compound  symmetry  system  theory  result
La4Pt3Sn  Pmm2  -  DFT-r2SCAN  shortest La–Pt distance 3.00 Å; shortest Pt–Sn distance 3.00 Å
Br8KPbPu2  P2/m  -  DFT-HSE06  calculated E_g 0.1 eV
Cr4V5  I4/mmm  -  DFT-r2SCAN  avg. Bader charge (V) 0.32 e; avg. Bader charge (Cr) -0.40 e
TiPd4Pt3  Immm  -  DFT-r2SCAN  C44 97.0 GPa; C55 112 GPa; C66 108 GPa
tribarium diantimonide  P-3m1  -  r2SCAN+rVV10  band gap pressure coefficient -91.5 meV/GPa; calculated slope of E_g versus the natural logarithm of volume 2.61 eV; calculated dE_g^dir/d ln V 2.76 eV; K 28.5 GPa
EuZn2P2  P-3m1  -  DFT-r2SCAN  avg. Bader charge (Eu) 1.38 e; avg. Bader charge (Zn) 0.62 e; avg. Bader charge (P) -1.31 e
Fe5Zn3  Cmmm  -  DFT-r2SCAN  imaginary part of the dielectric constant due to interband transitions at 3 eV 11; imaginary part of the dielectric constant due to interband transitions at 5 eV 6.2
Ga2IrRh  P4/mmm  Mössbauer signal from 193Ir nuclei  DFT-r2SCAN  Ir isomer shift δ (vs. Ir metal) -1.26 mm/s